Simulation summary

We ran r2SCAN on ZrTiGe (zirconium titanium germanide) (No. 189) (15 GPa) and found that its density of electronic states g(E) within roughly 0.2 eV on either side of the Fermi level is 0.542 states/eV per atom. When AgZn$_{2}$GaO$_{4}$ (silver zinc gallium oxide) (No. 121) is calculated with PBEsol, the mean atomic volume is 12.6 A^3/atom. When SrCaZr$_{3}$O$_{8}$ (strontium calcium zirconium oxide) (No. 8) is calculated with PBEsol, the CBM effective mass is 1.12 m₀. We ran HSE06 on CaRuPtSi2 (I-4m2) and found that its calculated band gap is 0.00 eV. When the W-Ni-Ga compound WNi$_{2}$Ga (No. 123) is calculated with MACE-MPA-0 (machine-learned potential), the E$_{f}$ is -0.18 eV/atom. When LaAuCu2 (Cmcm) is calculated with PBEsol, the calculated band gap is 0.00 eV. When Ag$_{2}$K$_{2}$Rb$_{2}$AsP (No. 1) (P1 ordered phase, 50% dissimilar pairs) is calculated with MACE-MPA-0 (machine-learned potential), the energy relative to the Pm ordering is -0.087 meV atom⁻¹. We ran WC on Pb$_{2}$Ge$_{2}$SSe$_{3}$ (No. 65) (remark: doubtful: it includes the strain energy of another functional's geometry) and found that its E$_{f}$ is -0.32 eV/atom.